hydroxylated α-Al$_{2}$O$_{3}$(0001) (15.3 bridging OH/nm²), Al atom (bonded to 3 H and N, and to O of the surface) of intact adsorbed AlH3(NMe3), coverage 0.73 per nm² / HSE06 ΔSCF on r2SCAN+rVV10 geometries (remark: its lab check passed, but had no case like this; its calibration, in a metal, may not carry over) / Al 2p3/2 binding energy (referenced to the vacuum level of the adsorbate-free surface, calibrated to one measured line) 77.34 eV
clean Al(111), surface Al atom (bonded to 9 Al, and to C of the adsorbate; level with the adsorbate-free surface's top heavy atom) beside the adsorbed product of the step Ni(CO)4 → Ni(CO)3* + CO*, coverage 0.91 per nm² / RPBE ΔSCF on r2SCAN+rVV10 geometries (remark: its lab check passed, but had no case like this; the product may have lower forms) / Al 2p3/2 core-level binding energy (CLBE, Fermi-level reference, aligned to one measured peak) 72.88 eV / Al 2p3/2 CLS relative to the substrate component 0.24 eV